Crystal, Space group, Case, Theory, Remark, Result
HfZrSn, I4mm, on the lattice of HfNbSn, PBEsol, -, DOS near EF (about ±0.2 eV) 0.664 states/eV per atom; ⟨vF⟩ 3.056 10⁵ m/s; ħω_p (directional average) 2.900 eV; ωp (basal plane) 2.510 eV; c-axis Drude plasma frequency 3.554 eV; ρ0λ averaged over transport directions 21.99 10⁻¹⁶ Ω m²
ordered Ta0.5Nb0.5Mo3, #123, -, BEEF-vdW, -, DOS near EF (about ±0.2 eV) 0.501 states/eV per atom
Zr2N, #162, lattice parameters set to Zr2O values, r²SCAN+D3(BJ), -, DOS near EF (about ±0.2 eV) 0.796 states/eV per atom
ScSb (scandium monoantimonide), #194, external pressure of 0.5 GPa, HSEsol, -, DOS near EF (about ±0.2 eV) 0.152 states/eV per atom; ⟨vF⟩ 5.827 10⁵ m/s
AuPd, #156, -, LDA, -, DOS near EF (about ±0.2 eV) 1.017 states/eV per atom; ⟨vF⟩ 3.329 10⁵ m/s
MoSiC2, R3m, -, r2SCAN, -, DOS near EF (about ±0.2 eV) 0.359 states/eV per atom; ⟨vF⟩ 3.182 10⁵ m/s; ħω_p (directional average) 2.990 eV; ωp (basal plane) 3.377 eV; c-axis Drude plasma frequency 2.003 eV; ρ0λ averaged over transport directions 20.35 10⁻¹⁶ Ω m²
ordered Ba0.5Sr0.5GaSn, #99, -, HISS, -, DOS near EF (about ±0.2 eV) 0.429 states/eV per atom
WTa2V3C3, #156, -, LDA, -, DOS near EF (about ±0.2 eV) 0.435 states/eV per atom
Ca2RhLiN, #123, -, r²SCAN+D3(BJ)-ATM, -, DOS near EF (about ±0.2 eV) 0.482 states/eV per atom
Pd3In, #221, uniaxial strain ε = -1.6% along [110], HSEsol, -, "DOS near EF (about ±0.2 eV) 0.463 states/eV per atom; ⟨vF⟩ 5.667 10⁵ m/s; energy relative to the unstrained structure 1.474 meV per atom; σ (uniaxial, tension positive) -1.319 GPa"
WRh, #123, -, SG4, -, DOS near EF (about ±0.2 eV) 0.474 states/eV per atom; ⟨vF⟩ 7.504 10⁵ m/s; ħω_p (directional average) 7.094 eV; ωp (basal plane) 7.296 eV; c-axis Drude plasma frequency 6.673 eV; ρ0λ averaged over transport directions 7.781 10⁻¹⁶ Ω m²
Ag2Al, #15, -, HISS, -, DOS near EF (about ±0.2 eV) 0.253 states/eV per atom
ZnScS2, #166, -, LDA, -, DOS near EF (about ±0.2 eV) 0.538 states/eV per atom; ⟨vF⟩ 3.223 10⁵ m/s
PdTe2 (palladium ditelluride), #164, uniaxial strain ε = +2% along [11-20], MS1, -, "DOS near EF (about ±0.2 eV) 0.465 states/eV per atom; ⟨vF⟩ 6.663 10⁵ m/s; energy relative to the unstrained structure 2.608 meV per atom; σ (uniaxial, tension positive) 1.806 GPa"
InLuZn, #189, -, LDA, doubtful, DOS near EF (about ±0.2 eV) 0.378 states/eV per atom
W5Mo4, I4/mmm, "-3% biaxial strain in the (100) plane, other dimensions held", HSE06, -, DOS near EF (about ±0.2 eV) 0.377 states/eV per atom; energy relative to the unstrained structure 71.47 meV per atom; mean in-plane stress σ∥ (positive = tensile) -25.99 GPa